{"compound": "YPt2NiGa4", "space_group": "R-3m", "method": "GGA-PBEsol", "K0 [GPa]": 128}
{"compound": "TiSn2O4", "space_group": "P42/mbc", "method": "HSE", "remark": "doubtful: the cell is unstable against strain in DFT", "K0 [GPa]": 73}
{"compound": "C10H6I6N2O2", "space_group": "P-1", "method": "rVV10", "K0 [GPa]": 11}
{"compound": "InPS3Se", "space_group": "P1", "method": "HSE", "K0 [GPa]": 19}
{"compound": "Fe8VHf3", "space_group": "R3m", "method": "PET-OMat-S (machine-learned potential)", "K0 [GPa]": 128}
{"compound": "Mn2TaB", "space_group": "Cmcm", "method": "GGA-PBEsol", "K0 [GPa]": 301}
{"compound": "Nb5Se4", "space_group": "I4/m", "system": "in the Hf5Se4 lattice", "method": "GGA-PBEsol", "K0 [GPa]": 61}
{"compound": "CoNb15", "space_group": "Cmmm", "method": "SevenNet-0 (machine-learned potential)", "K0 [GPa]": 177}
{"compound": "AuCuBa4Si6", "space_group": "Fmm2", "method": "SevenNet-0 (machine-learned potential)", "K0 [GPa]": 50}
{"compound": "TaRuCo2", "space_group": "I4/mmm", "method": "PET-OMat-S (machine-learned potential)", "K0 [GPa]": 231}
{"compound": "Ta5Se4", "space_group": "I4/m", "method": "CHGNet 0.3.0 (machine-learned potential)", "K0 [GPa]": 57}
{"compound": "Fe5Hf", "space_group": "F-43m", "method": "PET-OMat-S (machine-learned potential)", "K0 [GPa]": 160}
{"compound": "BaTiO3", "space_group": "Pm-3m", "system": "at 12 GPa", "method": "GGA-PBEsol", "K0 [GPa]": 232, "lab value": "BaTiO3 (cubic perovskite, Pm-3m) at ambient pressure: bulk modulus 200 GPa"}
{"compound": "RuScNaH6", "space_group": "F-43m", "method": "GGA-PBEsol", "K0 [GPa]": 78}
{"compound": "Na2BeSnP2", "space_group": "P3m1", "system": "on the lattice of Na2BeGeP2", "method": "GGA-PBEsol", "K0 [GPa]": 58}
{"compound": "Ag2LiPSe4", "space_group": "I-4", "method": "PET-MAD-S 1.6 (machine-learned potential)", "K0 [GPa]": 41}